Computed values

an SnS-type monolayer of SiS (relaxed from a polar start) was studied in r2SCAN (remark: not checked against measurements; another form is lower than the polar one), where its lattice constant along the armchair direction equals 4.793 Å, its unit-cell length along the zig-zag direction equals 3.329 Å, its distance between the top and bottom atomic planes equals 2.51 Å and its ferroelectric displacement of the metal atoms in the armchair direction equals 0.881 Å.

Within PBEsol, the SnS-type monolayer PbGeTe2 with Ge and Te in the upper half and Pb and Te in the lower half (structural relaxation initialized in a polar state) (remark: not checked against measurements) is found to have a lattice constant along the armchair direction of 4.531 Å, a unit-cell length along the zig-zag direction of 4.368 Å, a distance between the top and bottom atomic planes of 3.09 Å, a ferroelectric displacement of the metal atoms in the armchair direction of 0.241 Å, a 2D electric polarization in the plane of the sheet of 221 pC/m and an electric potential of the vacuum above relative to the vacuum below of -0.587 V.

Within LDA, an SnS-type monolayer of PbGeS2 (Ge and S above, Pb and S below) (relaxed from a polar start) (remark: not checked against measurements) is found to have a lattice constant along the armchair direction of 4.140 Å, a unit-cell length along the zig-zag direction of 3.896 Å, a distance between the top and bottom atomic planes of 2.71 Å, a ferroelectric displacement of the metal atoms in the armchair direction of 0.291 Å, a 2D electric polarization in the plane of the sheet of 259 pC/m and an electric potential of the vacuum above relative to the vacuum below of -1.176 V.

SnS-type Ge2STe monolayer, GeS side up and GeTe side down (structural relaxation initialized in a polar state) was studied in r2SCAN+rVV10 (remark: not checked against measurements; another form is lower than the polar one), where its lattice constant along the armchair direction equals 4.556 Å, its unit-cell length along the zig-zag direction equals 3.893 Å, its distance between the top and bottom atomic planes equals 2.66 Å, its ferroelectric displacement of the metal atoms in the armchair direction equals 0.535 Å and its electric potential of the vacuum above relative to the vacuum below equals -0.071 V.